Computed values

RPBE//r2SCAN+rVV10 gives the reaction Si-H* + Si(nPr)(OMe)3 → Si-Si(nPr)(OMe)2* + MeOH (ligand exchange on a hydrogen-ended surface) on Si(100)-(2×1), with one H on each dimer atom (1.18 nm² cell) (remark: not checked against measurements) an E$_{ads}$ of the unreacted molecule (negative = bound) of 0.35 eV, an energy of reaction between isolated reactants and isolated products of 1.22 eV, an energy change from separated reactants to products still adsorbed on the surface of 1.45 eV and an E$_{des}$ of the gaseous product of -0.23 eV.